Simulation summary

trigonal S3TeVW in P3m1, substitutional phosphorus impurity at the sulfur site (P_S) (site 5 of 6), 1 of 18 replaced by r2SCAN+D3(BJ) -> a 3.280 Å, c-axis length 25.11 Å, mean dopant–neighbour distance over the 3 closest atoms 2.275 Å, lattice volume change on a per-atom basis 0.544 %
Na2PdH6 in Fm-3m by HSE06 -> a 7.310 Å, density 2.694 g/cm^3, average nearest-neighbor distance 1.835 Å, shortest interatomic distance 1.619 Å
trigonal CdO in P3m1 by r2SCAN -> a 3.620 Å, c-axis length 17.23 Å
hexagonal AlLa3MnS7 in P63, substitutional gallium impurity at the manganese site (Ga_Mn), 1 of 4 replaced by PBEsol (remark: not the ground state) -> a 10.14 Å, c-axis length 5.912 Å, mean dopant–neighbour distance over the 6 closest atoms 2.494 Å, lattice volume change on a per-atom basis -0.374 %
fergusonite LaNbO4, substitutional scandium impurity at the lanthanum site (Sc_La), 25% Sc substitution by HSE06 -> a 7.239 Å, b 11.34 Å, c-axis length 5.159 Å, mean dopant–neighbour distance over the 8 closest atoms 2.321 Å, lattice volume change on a per-atom basis -5.735 %
triclinic ordered In0.75Ga0.25P0.25Sb0.75 in P1, substitutional silicon impurity at the phosphorus site (Si_P), 1 of 4 replaced by r2SCAN -> a 4.421 Å, b 7.665 Å, c-axis length 7.762 Å, mean dopant–neighbour distance over the 4 closest atoms 2.545 Å, lattice volume change on a per-atom basis 0.299 %
Ba6PtAs2 in C2/m by PBEsol -> a 20.42 Å, b 4.621 Å, c-axis length 9.426 Å, density 4.499 g/cm^3, average nearest-neighbor distance 3.136 Å, conventional-cell β 104.1 deg
trigonal Al2Cu2Pt in P3m1 by r2SCAN -> a 4.066 Å, c-axis length 5.120 Å, density 8.522 g/cm^3, average nearest-neighbor distance 2.468 Å, shortest interatomic distance 2.414 Å
tetragonal CaO4Sc2 in I41/amd, substitutional hydrogen impurity at the oxygen site (H_O), 1 of 16 replaced by r2SCAN -> a 6.445 Å, c-axis length 9.102 Å, mean dopant–neighbour distance over the 4 closest atoms 2.247 Å, lattice volume change on a per-atom basis 0.402 %
SrIr2Ge2 in I4/mmm by r2SCAN -> a 4.199 Å, c-axis length 10.81 Å, density 10.76 g/cm^3, average nearest-neighbor distance 2.626 Å, shortest interatomic distance 2.460 Å
rhombohedral GaMgNiSr in R3m by r2SCAN -> a 4.278 Å, c-axis length 17.62 Å
WPt3Cu2 in P4/mmm by r2SCAN -> a 2.784 Å, c-axis length 10.93 Å, density 17.58 g/cm^3, average nearest-neighbor distance 2.662 Å, mean bond length at the W site for 12-fold coordination 2.754 Å
triclinic Ag2Pt3 in P1, substitutional lead impurity at the silver site (Pb_Ag) (site 3 of 4), 1 of 12 replaced by r2SCAN -> a 4.915 Å, b 4.915 Å, c-axis length 7.469 Å, mean dopant–neighbour distance over the 12 closest atoms 2.870 Å, lattice volume change on a per-atom basis 1.247 %
tetragonal CdRb2SnTe4 in I-42m by HSE06 -> a 8.982 Å, c-axis length 7.487 Å, density 5.016 g/cm^3, average nearest-neighbor distance 3.028 Å, mean bond length at the Rb site for 10-fold coordination 3.816 Å
MgAgBi in P4/nmm by r2SCAN -> a 4.521 Å, c-axis length 6.914 Å, density 8.017 g/cm^3, average nearest-neighbor distance 2.969 Å, shortest interatomic distance 2.945 Å
trigonal ordered In0.5Ga0.5P0.75Sb0.25 in P3m1, substitutional silicon impurity at the phosphorus site (Si_P) (site 1 of 3), 1 of 12 replaced by r2SCAN -> a 4.089 Å, c-axis length 13.86 Å, mean dopant–neighbour distance over the 4 closest atoms 2.461 Å, lattice volume change on a per-atom basis 0.031 %